Zr6CN5 (space group C2/m) | r2SCAN meta-GGA | average volume per atom: 12.2 Å3/atom
Zr3Tl2C2 (space group P-3m1) | r2SCAN meta-GGA | average volume per atom: 17.9 Å3/atom
La2TeO6 (space group P321) | r²SCANh | average volume per atom: 15.4 Å3/atom
SrHPO4 (space group P1) | HSE06 hybrid DFT | average volume per atom: 12.4 Å3/atom
YbNiBi2 (space group P4/nmm) | GGA-PBEsol | average volume per atom: 23.2 Å3/atom
GeC11F24 (space group P1) | rev-vdW-DF2 | average volume per atom: 13.9 Å3/atom
GaHf2GeTe2 (space group P63/mmc) | r²SCAN+rVV10 | average volume per atom: 24.1 Å3/atom
CaGaAlSi (space group P-3m1) | r2SCAN meta-GGA | average volume per atom: 21.7 Å3/atom